DFT results

Task: estimate the r²SCAN result for ordered In0.2Ga0.8P in Imm2.
Answer: directionally averaged hole effective mass (harmonic mean) 0.256 m_e

Q: What does MGGAC give for HgN2 in C2/m?
A: The directionally averaged hole effective mass (harmonic mean) is 0.377 m_e.

Q: What does r²SCAN give for CaPbN2 in I-42d?
A: The directionally averaged hole effective mass (harmonic mean) is 1.149 m_e.

Q: What does HSE give for Na5HBr3F in Cm (remark: doubtful)?
A: The directionally averaged hole effective mass (harmonic mean) is 3.809 m_e.